Simulation summary

compound	space group	system	theory	remark	result
Ga2AsSb	P3m1	at 2 GPa	DFT (PBEsol)	-	volume 24.8 Å³/atom
wurtzite BP	No. 186	-0.8% uniaxial strain along [11-20]	vdW-DF3-opt2	-	energy relative to the unstrained cell 0.951 meV/atom; uniaxial stress, positive in tension -3.233 GPa
CdSe2Te3Zn4	No. 160	+2% uniaxial strain along [1-100]	PET-OMat-S (machine-learned potential)	-	lowest optical phonon at the zone centre (negative if imaginary) 27.12 cm⁻¹
Al3BN4	P-43m	at 1.5 GPa	r2SCAN meta-GGA	without LO-TO splitting	top optical phonon 791 cm-1
MgS4SeZn4	No. 160	-	PET-OMAD-S (machine-learned potential)	-	shear modulus (Hill average) 27.88 GPa; Young's modulus (Hill average) 73.57 GPa; elastic constant C11 108.3 GPa; elastic constant C12 51.95 GPa; elastic constant C13 40.36 GPa; elastic constant C33 129.6 GPa
orthorhombic GeN2Zn	-	+2.25% biaxial strain in the (001) plane	MACE-MPA-0 (machine-learned potential)	-	energy relative to the unstrained cell 13.82 meV/atom; mean in-plane stress, positive in tension 7.936 GPa
As2BeIn2P2Sn	No. 5	at 2 GPa	PET-OMat-S (machine-learned potential)	without LO-TO splitting	top optical phonon 549 cm-1
HfNbZn6	P4/mmm	-	HSE06 hybrid DFT	-	density of states within about 0.2 eV of the Fermi level 0.392 states/eV per atom
In2MgSe2Te2	No. 5	-	DFT (PBEsol)	-	bulk modulus 27 GPa
InOTi3	No. 221	-	MGGAC	-	density of states within about 0.4 eV of the Fermi level 0.792 states/eV per atom; spin polarisation near the Fermi level 21.65 %; largest spin moment on one atom 0.810 μB
Al2GaN5Sc2	No. 119	-	PET-OMAD-S+D3(BJ) (machine-learned potential)	-	bulk modulus 175 GPa
SiZn2	No. 225	-	vdW-DF3-opt1	-	calculated band gap 0.00 eV